zirconia (ZrO₂) [P4₂/nmc], B-for-Zr substitution | HSE06 | nearest-neighbour B–O distance, charge state +3: 1.38 Å | off-center displacement of B (charge state +3): 1.20 Å | nearest-neighbour B–O distance, charge state -1: 1.35 Å | off-center displacement of B (charge state -1): 1.36 Å
ordered Hf₀.₅Zr₀.₅O₂ [P2₁], interstitial B, alloy with an ordered atomic arrangement | r2SCAN | nearest-neighbour B–O distance, charge state +1: 1.45 Å | nearest-neighbour B–O distance, charge state -1: 1.47 Å
α-alumina [R3̄c], B-for-Al substitution | r2SCAN | nearest-neighbour B–O distance, charge state +1: 1.41 Å | off-center displacement of B (charge state +1): 0.81 Å | nearest-neighbour B–O distance, charge state -2: 1.60 Å | off-center displacement of B (charge state -2): 1.38 Å
wurtzite beryllium oxide [P6₃mc], B-for-Be substitution | DD-RSH-CAM | nearest-neighbour B–O distance, charge state +1: 1.50 Å | off-center displacement of B (charge state +1): 0.01 Å | nearest-neighbour B–O distance, charge state -1: 1.52 Å | off-center displacement of B (charge state -1): 0.78 Å
ferroelectric LiNbO3 [R3c], interstitial B | HSE06 (remark: this charge state isn't settled) | nearest-neighbour B–O distance, charge state +3: 1.36 Å | nearest-neighbour B–O distance, charge state +2: 1.35 Å | nearest-neighbour B–O distance, charge state 0: 1.44 Å
paratellurite (tellurium dioxide), B-for-O substitution | r2SCAN (remark: this charge state isn't settled) | nearest-neighbour B–O distance, charge state -3: 1.48 Å | off-center displacement of B (charge state -3): 0.98 Å